Relaxed structures from a DFT study of the recoil ejection of F from the surface of fluorinated rutile GeO2(110), with 5.6 terminal F and 5.6 bridging F per nm²

They can include metastable forms, forms that only their symmetry keeps from distorting, and reference structures, such as a clean host or a free molecule. Many lattices were held, and may come from another functional. Learned potentials proposed many of the starting structures, and made any amorphous part.

A slab (24 F, 48 Ge and 84 O atoms), relaxed in r2SCAN with the first 78 atoms held:
156
Lattice="10.6193 0 0 3.3333 10.0826 0 0 0 27" pbc="T T F"
F 0.001 0 2
F 2.326 1.68 2
F 4.652 3.361 2
F 6.977 5.041 2
F 9.302 6.722 2
F 11.627 8.402 2
F 6.473 0.841 2.663
F 8.798 2.521 2.663
F 11.123 4.201 2.662
F 2.83 5.882 2.662
F 5.155 7.562 2.662
F 7.48 9.243 2.663
Ge 0 0 3.717
Ge 2.326 1.681 3.717
Ge 4.651 3.361 3.717
Ge 6.977 5.042 3.717
Ge 9.302 6.722 3.717
Ge 11.627 8.403 3.717
O 8.725 0.173 3.83
O 4.22 1.508 3.831
O 11.05 1.853 3.83
O 6.546 3.189 3.831
O 2.756 3.534 3.83
O 8.871 4.869 3.831
O 5.082 5.214 3.83
O 11.197 6.549 3.83
O 7.407 6.895 3.83
O 2.903 8.23 3.83
O 9.733 8.575 3.83
O 5.228 9.91 3.83
Ge 5.31 0 3.934
Ge 7.635 1.681 3.933
Ge 9.961 3.361 3.933
Ge 1.667 5.042 3.933
Ge 3.992 6.722 3.933
Ge 6.318 8.403 3.933
O 6.473 0.841 5.081
O 8.798 2.521 5.082
O 11.123 4.201 5.081
O 2.829 5.882 5.081
O 5.155 7.562 5.081
O 7.48 9.243 5.081
O 0 0 5.687
O 2.326 1.681 5.687
O 4.651 3.361 5.687
O 6.977 5.041 5.687
O 9.302 6.722 5.687
O 11.628 8.402 5.687
Ge 1.163 0.841 6.883
Ge 3.488 2.521 6.883
Ge 5.814 4.201 6.883
Ge 8.139 5.882 6.883
Ge 10.465 7.562 6.883
Ge 12.79 9.243 6.883
O 8.341 0.704 6.957
Ge 6.473 0.841 7.008
O 4.604 0.977 6.957
O 10.666 2.385 6.957
Ge 8.798 2.521 7.009
O 6.93 2.657 6.957
O 2.373 4.065 6.957
Ge 11.123 4.201 7.009
O 9.255 4.338 6.958
O 4.698 5.745 6.957
Ge 2.83 5.882 7.008
O 11.58 6.018 6.957
O 7.023 7.426 6.957
Ge 5.155 7.562 7.008
O 3.287 7.699 6.958
O 9.349 9.106 6.957
Ge 7.481 9.243 7.008
O 5.612 9.379 6.957
O 0 0 8.112
O 2.326 1.681 8.112
O 4.651 3.361 8.112
O 6.976 5.042 8.112
O 9.302 6.722 8.112
O 11.627 8.403 8.112
O 6.473 0.84 8.9
O 8.799 2.52 8.9
O 11.124 4.2 8.9
O 2.83 5.881 8.9
O 5.156 7.561 8.9
O 7.481 9.242 8.9
Ge 0.001 0 10.003
Ge 2.327 1.68 10.003
Ge 4.651 3.361 10.004
Ge 6.977 5.041 10.004
Ge 9.303 6.722 10.003
Ge 11.628 8.402 10.003
Ge 5.311 0 10.136
O 8.751 0.137 10.056
O 4.195 1.543 10.054
Ge 7.636 1.68 10.136
O 11.076 1.818 10.056
O 6.521 3.223 10.054
Ge 9.961 3.36 10.136
O 2.782 3.498 10.056
O 8.846 4.903 10.054
Ge 1.668 5.041 10.136
O 5.108 5.179 10.056
O 11.172 6.584 10.054
Ge 3.993 6.721 10.136
O 7.433 6.859 10.056
O 2.878 8.264 10.054
Ge 6.318 8.402 10.136
O 9.759 8.539 10.056
O 5.203 9.945 10.054
O 6.473 0.84 11.345
O 8.799 2.521 11.345
O 11.124 4.201 11.345
O 2.83 5.882 11.345
O 5.156 7.562 11.345
O 7.481 9.242 11.345
O 0.003 -0.001 11.944
O 2.328 1.679 11.945
O 4.653 3.36 11.945
O 6.979 5.04 11.945
O 9.304 6.721 11.945
O 11.63 8.401 11.944
Ge 1.165 0.84 13.108
Ge 3.491 2.52 13.108
Ge 5.816 4.2 13.108
Ge 8.141 5.881 13.108
Ge 10.467 7.561 13.108
Ge 12.792 9.242 13.107
O 8.368 0.669 13.216
O 4.581 1.011 13.218
O 10.694 2.349 13.216
O 6.907 2.691 13.218
O 2.4 4.029 13.216
O 9.232 4.372 13.218
O 4.725 5.71 13.216
O 11.558 6.052 13.218
O 7.051 7.39 13.216
O 3.264 7.732 13.218
O 9.376 9.071 13.216
O 5.589 9.413 13.218
Ge 6.475 0.839 13.328
Ge 8.8 2.519 13.328
Ge 11.126 4.2 13.328
Ge 2.832 5.88 13.328
Ge 5.157 7.561 13.328
Ge 7.483 9.241 13.328
F 0.003 0 14.383
F 2.328 1.68 14.384
F 4.654 3.361 14.384
F 6.979 5.041 14.384
F 9.304 6.722 14.384
F 11.63 8.402 14.383
F 6.48 0.84 15.067
F 8.805 2.521 15.067
F 11.131 4.201 15.066
F 2.837 5.882 15.067
F 5.162 7.562 15.066
F 7.488 9.242 15.066
